{"formula": "PdNiIn3", "sg": "P-3m1", "xc": "HSE12s", "theoretical band gap E_g [eV]": 0.00}
{"formula": "D019 Fe3Ga", "sg": "P63/mmc", "xc": "PBEsol+SOC", "net magnetization [μB per atom]": 1.58}
{"formula": "BaIrPtS5O", "sg": "P1", "xc": "r2SCAN", "enthalpy of formation [eV per atom]": -0.76}
{"formula": "FePt2Ni", "sg": "I-4m2", "xc": "MS-B86bl", "average DOS within approximately ±0.2 eV of the Fermi level [states/eV per atom]": 0.839, "average Fermi velocity [10⁵ m/s]": 2.945, "spin polarisation near the Fermi level [%]": -50.08, "maximum local spin moment [μB]": 3.258}
{"formula": "TaW5", "sg": "C2/m", "case": "(100) slab, 19.0 Å thin film", "xc": "r2SCAN", "electron work function [eV]": 4.17}
{"formula": "MnRh4CuGa2", "sg": "P4/mmm", "case": "point defect Cu(Mn)^{0}, 32-atom host supercell, chemical potentials taken from the elemental phases", "xc": "r2SCAN", "remark": "not the ground state", "formation energy [eV]": 1.05}
{"formula": "Co7IrGe8", "sg": "R3", "xc": "r2SCAN", "average DOS within approximately ±0.4 eV of the Fermi level [states/eV per atom]": 0.561, "mixing enthalpy with respect to P213 CoGe and P213 IrGe [meV/atom]": 3.475}
{"formula": "Sb6Se2Te7", "sg": "Cm", "case": "nanosheet, layer count 1", "xc": "HSE06+D3", "energy of cleavage [J m⁻²]": 0.25}